DFT-r2SCAN gives SrGaAsO (P63mc) a bulk modulus of 65 GPa.
DFT-r2SCAN gives the Pd2P2O7 (111) surface (C2/c) (remark: may be polar) a surface energy σ of 0.8 J m-2.
DFT-r2SCAN gives Sc2HfN (Immm) a computed band gap E_g of 0.0 eV.
r2SCAN+rVV10 gives AgSn2Sb3 (Cc) a computed band gap E_g of 0.0 eV.
rev-vdW-DF2 gives SbSiTe3 (R-3) a theoretical density of 5.49 g/cc and a formation energy with respect to competing phases of -29 meV per atom.
DFT-r2SCAN predicts that Er2Ir2In (Immm) has a formation energy from the elements of -0.9 eV per atom.
DFT-r2SCAN predicts that the Cr23C6-type Co23B6 (111) surface has a meta-GGA (r2SCAN) adsorption energy for *O of -0.582 eV.
DFT-r2SCAN gives the Y3SnN2 (10-10) surface (P63/mmc) an E_vac − E_F of 2.8 eV.
DFT-r2SCAN predicts that YCu4In (F-43m) has a volume per atom of 15 Å³/atom.
DFT-HSE06 gives AgTi8O12(SO4)7 (P1) a computed band gap E_g of 2.6 eV.
r2SCAN+U predicts that cavoite (CaV3O7) has a theoretical density of 3.53 g/cc and a formation energy with respect to competing phases of 1 meV per atom.
the study of doping limits (r2SCAN, against HSE06's band edges) gives ordered Hg0.5Zn0.5S (I-42d) an n-type pinning energy below the CBM of -0.27 eV and a p-type doping limit above the VBM of 0.05 eV.